[HSE06 hybrid DFT] L-SbOF: theoretical band gap = 4.3 eV
[r2SCAN meta-GGA] cubic Y15WAu16 in Fm-3m, spin polarization neglected: energy of formation = -0.8 eV/atom
[r²SCAN+rVV10] brookite TiO2: bulk modulus = 221 GPa; vs experimental value: TiO2 (rutile, P42/mnm): bulk modulus 211.5 GPa (adiabatic)
[r²SCAN+rVV10] Zr10In3Sn3 in P-62m: bulk modulus = 110 GPa
[r2SCAN meta-GGA] tetragonal Fe2As in P4/nmm: density = 7.39 g/cm³, energy above competing phases = 42 meV/atom, cohesive energy = 4.10 eV/atom, states at Fermi level = 0.43 per eV per atom
[r2SCAN meta-GGA] hexagonal WSi2 in P6222: bulk modulus = 238 GPa; vs experimental value: WSi2 (I4/mmm): bulk modulus 222 GPa
[DD-r²SCANH with spin-orbit coupling] NaSb(PO4)2 in R-3: excess of the least direct gap over the band gap by DD-r2SCANH = 0.35 eV
[r2SCAN meta-GGA] Nb6Si5 in Ibam, (011) surface: surface energy = 2.1 J/m2